Calculated properties

We ran DFT-r2SCAN on MoAgCs2Cl6 in #225 (bands: r2scan) and found that its bandwidth W of the frontier d states is 0.27 eV, its largest hopping integral in the frontier d bands is 0.031 eV and its frontier d-level spread is 0.00 eV.
When CrScF5 in #2 is calculated with DFT-PBEsol, the bandwidth W of the frontier d states is 0.61 eV, the largest hopping integral in the frontier d bands is 0.070 eV and the frontier d-level spread is 0.12 eV.
When VZrF6 in #148 (bands: r2scan) is calculated with DFT-r2SCAN, the bandwidth W of the frontier d states is 0.42 eV, the largest hopping integral in the frontier d bands is 0.052 eV and the frontier d-level spread is 0.00 eV.
When VCuBr4 in #63 (bands: r2scan) is calculated with DFT-r2SCAN, the bandwidth W of the frontier d states is 1.29 eV, the largest hopping integral in the frontier d bands is 0.145 eV and the frontier d-level spread is 0.44 eV.
We ran DFT-PBEsol on CuCdO4H4 in #4 and found that its bandwidth W of the frontier d states is 0.64 eV, its largest hopping integral in the frontier d bands is 0.056 eV and its frontier d-level spread is 0.00 eV.
We ran DFT-r2SCAN on β-NaFeO2-type lithium iron dioxide (bands: r2scan) and found that its bandwidth W of the frontier d states is 2.99 eV, its largest hopping integral in the frontier d bands is 0.571 eV and its frontier d-level spread is 1.45 eV.
We ran DFT-r2SCAN on TiIBr2 in #63 (bands: r2scan) and found that its bandwidth W of the frontier d states is 1.02 eV, its largest hopping integral in the frontier d bands is 0.147 eV, its electronic dimensionality from the connectivity of the dominant hopping integrals is 2 and its frontier d-level spread is 0.12 eV.
We ran DFT-r2SCAN on AgNaF3 in #62 (bands: r2scan) and found that its bandwidth W of the frontier d states is 1.21 eV, its largest hopping integral in the frontier d bands is 0.190 eV, its electronic dimensionality from the connectivity of the dominant hopping integrals is 1 and its frontier d-level spread is 0.00 eV.
When CsVCl3 (cesium trichlorovanadate(II)) in #221 is calculated with DFT-PBEsol, the bandwidth W of the frontier d states is 3.02 eV, the largest hopping integral in the frontier d bands is 0.362 eV, the electronic dimensionality from the connectivity of the dominant hopping integrals is 3 and the frontier d-level spread is 0.94 eV.
When MnSi2O5 in C2/c (bands: r2scan) is calculated with DFT-r2SCAN, the bandwidth W of the frontier d states is 2.24 eV, the largest hopping integral in the frontier d bands is 0.143 eV and the frontier d-level spread is 1.83 eV.
We ran DFT-PBEsol on CrI2 (chromous iodide) in #12 and found that its bandwidth W of the frontier d states is 1.53 eV, its largest hopping integral in the frontier d bands is 0.172 eV and its frontier d-level spread is 0.46 eV.
We ran DFT-r2SCAN on V2SiO4 in #227 (bands: r2scan) and found that its bandwidth W of the frontier d states is 3.98 eV, its largest hopping integral in the frontier d bands is 0.583 eV and its frontier d-level spread is 0.21 eV.